Calculated properties

ReTeSe (space group F-43m, cubic)
functional: r2SCAN
volumetric mass density: 9.58 g/cc
cohesive energy of the solid: 4.42 eV/atom

CaCuP (space group P63/mmc)
functional: r2SCAN
volumetric mass density: 4.07 g/cc
energy above the lowest-energy combination of other phases: -131 meV/atom
cohesive energy of the solid: 4.12 eV/atom
DOS at the Fermi level: 0.04 per eV per atom

Sc₁₆Ge₇SbSe₃₂ (space group P-43m, cubic)
functional: HSEsol
volumetric mass density: 4.57 g/cc
energy above the lowest-energy combination of other phases: 116 meV/atom

Zr₂HfC₂ (space group C2/m, monoclinic)
functional: PBEsol
volumetric mass density: 8.49 g/cc
energy above the lowest-energy combination of other phases: 3 meV/atom
DOS at the Fermi level: 0.38 per eV per atom

YIrGa3 (space group Pnma)
functional: r2SCAN
volumetric mass density: 8.74 g/cc
energy above the lowest-energy combination of other phases: 58 meV/atom
cohesive energy of the solid: 4.67 eV/atom
DOS at the Fermi level: 0.32 per eV per atom

In₁₁MgBa (space group C2/m, monoclinic)
functional: r2SCAN+rVV10
volumetric mass density: 6.74 g/cc
energy above the lowest-energy combination of other phases: 53 meV/atom
cohesive energy of the solid: 2.72 eV/atom
DOS at the Fermi level: 0.39 per eV per atom

Nb₂Sb₄O₁₅ (space group P2₁, monoclinic)
functional: r2SCAN
volumetric mass density: 4.90 g/cc
energy above the lowest-energy combination of other phases: 136 meV/atom
cohesive energy of the solid: 4.92 eV/atom

melilite-type CuBa₂Ge₂O₇
functional: r2SCAN
volumetric mass density: 5.04 g/cc
energy above the lowest-energy combination of other phases: 29 meV/atom
cohesive energy of the solid: 5.15 eV/atom

Bi₃O₂S₃ (space group I4/mmm, tetragonal)
functional: r2SCAN+rVV10
volumetric mass density: 7.63 g/cc
energy above the lowest-energy combination of other phases: 31 meV/atom
cohesive energy of the solid: 3.66 eV/atom

CoMn₈ (space group I4/mmm, tetragonal)
functional: r2SCAN
volumetric mass density: 6.52 g/cc
energy above the lowest-energy combination of other phases: 35 meV/atom
cohesive energy of the solid: 3.43 eV/atom
DOS at the Fermi level: 0.72 per eV per atom

AlCdAsTe (space group R3m, rhombohedral)
functional: r2SCAN+rVV10
volumetric mass density: 5.09 g/cc
energy above the lowest-energy combination of other phases: 114 meV/atom
cohesive energy of the solid: 3.11 eV/atom

Hf₄Ca₃SrO₁₂ (space group Pm, monoclinic)
functional: r2SCAN+rVV10
volumetric mass density: 7.20 g/cc
energy above the lowest-energy combination of other phases: 8 meV/atom
cohesive energy of the solid: 7.18 eV/atom

GaPt₃Y₄ (space group Pmm2, orthorhombic)
functional: r2SCAN
volumetric mass density: 9.33 g/cc
energy above the lowest-energy combination of other phases: 17 meV/atom
cohesive energy of the solid: 5.73 eV/atom
DOS at the Fermi level: 0.66 per eV per atom

W₈Sc₇LaSr₁₆O₄₈ (space group P-1, triclinic)
functional: r2SCAN+U
volumetric mass density: 6.43 g/cc
energy above the lowest-energy combination of other phases: 17 meV/atom

SbO₅As (space group P2₁2₁2₁, orthorhombic)
functional: r2SCAN
volumetric mass density: 4.61 g/cc
energy above the lowest-energy combination of other phases: -77 meV/atom
cohesive energy of the solid: 4.19 eV/atom

Li4Ag4In (space group I4/mmm)
functional: r2SCAN
volumetric mass density: 6.27 g/cc
energy above the lowest-energy combination of other phases: 20 meV/atom
cohesive energy of the solid: 2.45 eV/atom
DOS at the Fermi level: 0.28 per eV per atom

Mo₂SeS₃ (space group P6₃/mmc, hexagonal)
functional: r2SCAN+rVV10
volumetric mass density: 5.42 g/cc
energy above the lowest-energy combination of other phases: 1 meV/atom
cohesive energy of the solid: 4.92 eV/atom

PbZn₁₆Si₁₆Sb₃₁ (space group C2, monoclinic)
functional: HSEsol
volumetric mass density: 5.28 g/cc
energy above the lowest-energy combination of other phases: 61 meV/atom

rubidium barium phosphate (space group Pnma, orthorhombic)
functional: r2SCAN
volumetric mass density: 4.66 g/cc
energy above the lowest-energy combination of other phases: -36 meV/atom
cohesive energy of the solid: 5.39 eV/atom

Mn4SbAs3 (space group P-6m2)
functional: r2SCAN+rVV10
volumetric mass density: 6.48 g/cc
energy above the lowest-energy combination of other phases: 28 meV/atom
cohesive energy of the solid: 3.60 eV/atom
DOS at the Fermi level: 0.41 per eV per atom

half-Heusler yttrium platinum bismuthide
functional: r2SCAN
volumetric mass density: 10.86 g/cc
energy above the lowest-energy combination of other phases: -172 meV/atom
cohesive energy of the solid: 5.19 eV/atom
DOS at the Fermi level: 0.01 per eV per atom

Zr₂NTe (space group P6₃/mmc, hexagonal)
functional: r2SCAN
volumetric mass density: 7.59 g/cc
energy above the lowest-energy combination of other phases: 180 meV/atom
cohesive energy of the solid: 5.93 eV/atom
DOS at the Fermi level: 0.38 per eV per atom

LaMn3V4O12 (space group Im-3)
functional: r2SCAN+U
volumetric mass density: 5.54 g/cc

Co₄Ti₄Ge₇ (space group I4/mmm, tetragonal)
functional: r2SCAN
volumetric mass density: 7.55 g/cc
energy above the lowest-energy combination of other phases: 16 meV/atom
cohesive energy of the solid: 4.76 eV/atom
DOS at the Fermi level: 0.56 per eV per atom